Simulation summary

Crystal & System & Theory & Remark & Mean ICOHP of the intact back bonds to Ga, In, Zn after the modification (surface O bonded to 1 H of the added atoms) [eV] \\
\hline
otherwise bare amorphous InGaZnO4 slab carrying 6.0 adsorbed HBr per nm² & 1.16 nm² cell & r²SCAN+rVV10 & a rebuilt layer, which a real surface needn't reach; from a provisional projection; one patch of a glass that a learned potential made & -3.78 \\